Q: What does rSCAN give for tetragonal potassium palladium(II) chloride (K2PdCl4) in P4/mmm (remark: doubtful)?
A: The mh* (harmonic average over directions) is 2.667 m₀.